First-principles data

CuSi<sub>3</sub>Sr (No. 107), neutral Cu vacancy, 25-atom cell, from the pure elements | MACE-MPA-0 (machine-learned potential) | defect formation energy: 1.29 eV
W2MoCo3 (Pmm2), neutral Co vacancy (next to 6 Co, 1 Mo and 5 W), 36-atom cell, from the pure elements | PBEsol | defect formation energy: 1.97 eV
Ag<sub>2</sub>Pd<sub>5</sub>Zr (No. 139), neutral interstitial H atom, 32-atom cell, from the pure elements | SG4 (remark: doubtful: it includes the strain energy of another functional's geometry) | defect formation energy: -0.19 eV
Al<sub>6</sub>N<sub>5</sub>P (No. 157), neutral N on the Al site (site 2 of 3), 36-atom cell, from the pure elements | MACE-MPA-0 (machine-learned potential) | defect formation energy: 8.35 eV
Mo<sub>2</sub>Se<sub>4</sub>Te<sub>2</sub>Zr, neutral Te vacancy (next to 1 Mo and 2 Zr) in a sheet, 27-atom cell, from the pure elements | LDA (remark: doubtful: it includes the strain energy of another functional's geometry) | defect formation energy: 1.68 eV
HfNTi (No. 156), neutral Ti interstitial, 27-atom cell, from the pure elements | r2SCAN+SOC (remark: doubtful: it includes the strain energy of another functional's geometry) | defect formation energy: 3.85 eV
VCrIr6 (P-6m2), neutral Ir vacancy (site 1 of 2), 24-atom cell, from the pure elements | HSE06 (remark: doubtful: it includes the strain energy of another functional's geometry) | defect formation energy: 3.11 eV
Ba<sub>2</sub>CuF<sub>6</sub> (No. 64), neutral F vacancy (3-fold site), 36-atom cell, from the pure elements | PBEsol | defect formation energy: 3.18 eV
Pt<sub>6</sub>RhRu (No. 123), neutral interstitial C atom, 32-atom cell, from the pure elements | r2SCAN (remark: doubtful) | defect formation energy: 1.64 eV
Sc5Ga2N7 (C2/m), neutral Ga vacancy, 42-atom cell, from the pure elements | LDA (remark: doubtful: it includes the strain energy of another functional's geometry) | defect formation energy: 4.98 eV
Al<sub>2</sub>CoCu (No. 225), neutral Al on the Co site, 32-atom cell, from the pure elements | r2SCAN | defect formation energy: 1.33 eV
Mg2ScPd3 (P4/mmm), neutral Pd-on-Mg antisite, 24-atom cell, from the pure elements | LDA (remark: doubtful: it includes the strain energy of another functional's geometry) | defect formation energy: 0.77 eV
O<sub>3</sub>TiV (No. 155), neutral O vacancy (site 1 of 2), 40-atom cell, from the pure elements | PBEsol (remark: not the ground state) | defect formation energy: 5.71 eV
ordered Cd<sub>0.75</sub>Zn<sub>0.25</sub>O (No. 65), neutral O vacancy (next to 4 Cd and 2 Zn), 32-atom cell, from the pure elements | PBEsol | defect formation energy: 2.71 eV
AgCuAl6 (Fm-3m), neutral Al vacancy, 32-atom cell, from the pure elements | MS-PBEl (remark: doubtful: it includes the strain energy of another functional's geometry) | defect formation energy: 0.39 eV
MgRh<sub>4</sub>Zr<sub>3</sub> (No. 166), neutral Mg vacancy, 32-atom cell, from the pure elements | r2SCAN | defect formation energy: 1.95 eV